DFT results

With HISS, we obtain for interstitial hydrogen close to the interface of m-HfO2(001) with amorphous SiO2 (d = 1.5 Å from interface 1 into a-SiO2, bonding: 1 O (q = +1), 1 Si (q = -1)) (remark: one site in one model; the same calculation in HSE06 missed its lab check) an ε(+1/-1) − E_VBM (monoclinic HfO2) of 4.72 eV.